DFT results

Compound & Symmetry & Case & Theory & Remark & Calculated smallest direct gap [eV] & observed \\
\hline
ZrSe$_{2}$Cl$_{2}$ & C2/m & atomically thin sheet, 2-layer slab & HSE12 & - & 2.555 & - \\
Hf5S5Se3Te2 & Cm & - & HSE06+D3 & - & 0.734 & - \\
RbAuS$_{2}$ & P4/mbm & (100) surface plane, 15.3-Å-thick slab & mTASK & - & 2.052 & - \\
BaSr$_{5}$O$_{6}$ & C2/m & - & HSE06 & - & 4.448 & - \\
YZnSbO & P4/nmm & (100) surface plane, 8.1-Å-thick slab & PBEsol & - & 0.499 & - \\
Ag2CdSiSeTe3 & Cm & - & PBEsol & - & 0.255 & - \\
BVO & C2 & (100) surface plane, 9.5-Å-thick slab & AM05 & - & 2.380 & - \\
Li2O & P42/mnm & - & evGW0@r2SCAN & - & 6.109 & - \\
RaAg$_{2}$SiSe$_{4}$ & I222 & (100) surface plane, 10.3-Å-thick slab & PBEsol & doubtful: the cells may differ in a second way, such as a distortion that only some of them made, so their differences needn't come from the stated change & 0.782 & - \\
CdZn$_{3}$Se$_{2}$Te$_{2}$ & R3m & (11$\bar{2}$0) surface plane, 6.3-Å-thick slab & PBEsol & - & 1.699 & - \\
half-Heusler lithium zinc arsenide & - & (110) surface plane, 12.5-Å-thick slab & HSE06 & - & 1.577 & bulk LiZnAs (F-43m): band gap = 1.51 eV \\
CuBO$_{2}$ & I$\bar{4}$2d & (110) surface plane, 9.1-Å-thick slab & HISS & - & 4.278 & - \\
rock-salt zinc(II) oxide & Fm$\bar{3}$m & - & r2SCAN & - & 2.915 & ZnO (wurtzite, P63mc): band gap = 3.37 eV (bulk) \\
MgZn$_{2}$S$_{2}$Se & Imm2 & (100) surface plane, 7.8-Å-thick slab & rev-vdW-DF2 & - & 2.300 & - \\
Cu$_{2}$HgGeS$_{3}$Te & Cm & (010) surface plane, 7.9-Å-thick slab & HISS+SOC & - & 2.465 & - \\
Sr2PdO4 & Pbam & - & HSE06 & - & 2.552 & - \\